Crystal	Theory	Result
cyclo[CCH₂CH₂CHCHCH₂CH₂CH](ads) + O(ads) → cyclo[CCH₂CH₂CHCCH₂CH₂CH](ads) + OH(ads) on Ir(111)	rev-vdW-DF2	C-H distance in the transition state (breaking bond) 1.29 Å; H-O distance in the transition state (forming bond) 1.32 Å; magnitude of the transition state's imaginary frequency (rigid slab) 1226 cm-1; net Bader charge on the adsorbate in the transition state -0.78 e; zero-point correction to the forward barrier -0.17 eV
the reaction CHOH* → COH* + H* on Si-terminated CoSi2(111)	rev-vdW-DF2	C-H distance in the transition state (breaking bond) 1.46 Å; magnitude of the transition state's imaginary frequency (rigid slab) 705 cm-1; net Bader charge on the adsorbate in the transition state -0.77 e; zero-point correction to the forward barrier -0.14 eV